DFT results

* BaS2O7 (C2, No. 5): r2SCAN, of the electrons alone, at long wavelengths refr. index 1.605, birefringence 0.055
* Na2MgSiS4 (C2): r2SCAN, of the electrons alone, at long wavelengths refr. index 1.931, birefringence 0.025
* Na2BeB2O5 (C2, No. 5): r2SCAN, of the electrons alone, at long wavelengths refr. index 1.512, birefringence 0.103
* NdVO4 (I41/amd): r2SCAN, of the electrons alone, at long wavelengths refr. index 1.977, birefringence 0.202
* TlReO4 (Pnma): r2SCAN, of the electrons alone, at long wavelengths refr. index 1.845, birefringence 0.032
* AgI (F-43m): r2SCAN, of the electrons alone, at long wavelengths refr. index 2.152, birefringence 0.000; vs observed: refractive index 2.22 (sphalerite, at 589 nm); AgI (iodyrite, P63mc): size of the birefringence 0.01 (single crystal, at 589 nm)
* RbBO2 (Fd-3m, No. 227): r2SCAN, of the electrons alone, at long wavelengths refr. index 1.786, birefringence 0.000
* CaAl2S4 (calcium aluminum sulfide) (I-4, No. 82): r2SCAN, of the electrons alone, at long wavelengths refr. index 2.081, birefringence 0.050
* KSb3O5 (P21/c, No. 14): r2SCAN, of the electrons alone, at long wavelengths refr. index 1.973, birefringence 0.141
* La2NSeF (I-4m2): r2SCAN, of the electrons alone, at long wavelengths refr. index 2.515, birefringence 0.071
* KBS2O8 (P4/ncc): r2SCAN, of the electrons alone, at long wavelengths refr. index 1.540, birefringence 0.026
* La2TaON3 (I4mm): PBEsol, of the electrons alone, at long wavelengths refr. index 3.183, birefringence 0.521
* layered perovskite Na2La2Ti3O10: r2SCAN, of the electrons alone, at long wavelengths refr. index 2.155, birefringence 0.164
* Ba2PbZrO6 (barium lead zirconium oxide) (P4/nbm, No. 125): r2SCAN, of the electrons alone, at long wavelengths refr. index 2.303, birefringence 0.048
* LiCaSb (lithium calcium antimonide) (Pnma, No. 62): r2SCAN, of the electrons alone, at long wavelengths refr. index 3.004, birefringence 0.040
* TlC4N3 (P-1, No. 2): r2SCAN, of the electrons alone, at long wavelengths refr. index 1.738, birefringence 0.331
* BaSrTi2O6 (barium strontium titanium oxide) (Cm, No. 8): r2SCAN, of the electrons alone, at long wavelengths refr. index 2.319, birefringence 0.069; vs observed: Ba0.5Sr0.5TiO3 (alloy, Pm-3m): refractive index 2.37 (film, at 600 nm, 298 K)
* Sc3IF8 (Amm2, No. 38): r2SCAN, of the electrons alone, at long wavelengths refr. index 1.566, birefringence 0.135
* LiAlF4 (lithium aluminum fluoride) (F-43m, No. 216): r2SCAN, of the electrons alone, at long wavelengths refr. index 1.189, birefringence 0.000
* TlHCO2 (C2/c, No. 15): r2SCAN, of the electrons alone, at long wavelengths refr. index 1.761, birefringence 0.196
* Li3PS4 (Cm, No. 8): r2SCAN, of the electrons alone, at long wavelengths refr. index 1.993, birefringence 0.046
* Sr2AuAs (Fm-3m): r2SCAN, of the electrons alone, at long wavelengths refr. index 4.220, birefringence 0.000
* ReSeS (F-43m, No. 216): r2SCAN, of the electrons alone refr. index 3.655, birefringence 0.000
* Y3GaS6 (yttrium gallium sulfide) (Cmc21, No. 36): r2SCAN, of the electrons alone, at long wavelengths refr. index 2.439, birefringence 0.061
* Rb2LiAlF6 (P4/mmm): r2SCAN, of the electrons alone, at long wavelengths refr. index 1.448, birefringence 0.001
* Li4HfTe4 (P2/m): r2SCAN, of the electrons alone refr. index 2.729, birefringence 0.684
* Hf(CN2)2 (C2/c): r2SCAN, of the electrons alone, at long wavelengths refr. index 2.010, birefringence 0.711
* KBeAs (potassium beryllium arsenide) (C2/m, No. 12): r2SCAN, of the electrons alone, at long wavelengths refr. index 2.317, birefringence 0.669
* NaSrP (P4/nmm): r2SCAN, of the electrons alone, at long wavelengths refr. index 2.597, birefringence 0.010
* LiTmO2 (lithium thulium oxide) (P21/c, No. 14): r2SCAN, of the electrons alone refr. index 1.862, birefringence 0.026
* BaO (barium oxide) (P4/nmm, No. 129): r2SCAN, of the electrons alone, at long wavelengths refr. index 2.070, birefringence 0.147; vs observed: BaO (Fm-3m): refractive index 1.98 (at 589.3 nm, 293 K)
* Tl2Se3 (thallium selenide) (C2/c, No. 15): r2SCAN, of the electrons alone refr. index 3.570, birefringence 0.860